DFT results

When ilmenite-type CuVO3 [R-3] is calculated with PET-OMat-S+D3(BJ) (machine-learned potential), the volume is 10.0 Å³ per atom. We ran DFT-HSE06 on the V_O[0] defect (site 2 of 4) in BaGa4O7 [C2/c] (relative to the pure elements, supercell of 24 atoms) and found that its formation energy is 4.41 eV. When Al11InP2Sb10 [Amm2] is calculated with MACE-MPA-0+D3(BJ) (machine-learned potential), the shear modulus (Hill average) is 26.67 GPa, the Young's modulus (Hill average) is 70.17 GPa, the highest zone-centre vibration of the computed cell is 395.9 cm⁻¹, the energy of mixing from In6PSb5 and Al6PSb5 in the Pmm2 structure is 0.162 meV/atom, the Poisson's ratio (Hill average) is 0.316 and the Vickers hardness (empirical estimate) is 4.027 GPa. When CaSn3GeO9 [C2] is calculated with DFT-PBEsol, the volume is 14.3 Å³ per atom.